First-principles data

| formula | symmetry | case | method | remark | result |
|---|---|---|---|---|---|
| MgCd$_{3}$Hg$_{2}$Te$_{6}$ | P3m1 | - | r²SCAN | - | lowest ω$_{opt}$(Γ) (< 0 if imaginary) 16.40 cm⁻¹ |
| KCo$_{2}$P$_{2}$ | I4/mmm | - | r²SCAN | - | mean density of states in a window of roughly ±0.2 eV centred on E$_{F}$ 0.415 states/eV per atom |
| Al$_{6}$As$_{5}$Sb | Pmm2 | using the Ga$_{6}$As$_{5}$Sb cell parameters | B3PW91 | - | theoretical band-gap energy 2.0 eV |
| delafossite CuAlO2 | R-3m | +0.8% uniaxial strain along [11-20] | r2SCAN+D4 | - | strain energy per atom 0.570 meV/atom; axial stress under uniaxial loading (tensile positive) 2.311 GPa |
| Hf$_{3}$NbAl$_{2}$C$_{2}$ | P3m1 | - | r²SCAN | - | e-ph resistivity at 300 K (I ∥ ab) 21.18 uOhm cm; phonon-limited electrical resistivity ρ$_{c}$ at 300 K 49.32 uOhm cm; λ$_{e}$-ph 0.288; average distance an electron travels between collisions at 300 K 8.876 nm |
| Pd$_{2}$CuAl | Fmmm | - | HSE | - | cell volume per atom 14 Å3/atom |
| RhPt$_{2}$Si | C2/m | - | GGA-PBEsol | without LO-TO splitting | highest Γ-point phonon frequency 397 cm⁻¹ |
| InSbGeTe$_{4}$ | R3m | -2% biaxial strain parallel to (0001) | r2SCAN+rVV10 | - | cell volume per atom 30 Å3/atom |